First-principles data

Experimentally, unstrained InTi2C (P63/mmc) has a band gap of 0 eV (a metal, no gap). When InTi$_2$C MAX phase (under biaxial strain of +1.5% in the (11$\bar{2}$0) plane, other dimensions fixed) is calculated with PBEsol, the calculated band gap is 0.0 eV.

We ran PBE on ZnSnN$_2$ (zinc tin nitride) (R3m) ((11$\bar{2}$0) in-plane biaxial strain of +0.75%) and found that its volume is 14 Å³ per atom.

We ran PBE on ZnSiAs$_2$ (zinc silicon arsenide) (P3m1) and found that its volume is 23 Å³ per atom.

When PtNi$_2$Fe (Pmmm) is calculated with PBEsol, the volume is 12 Å³ per atom.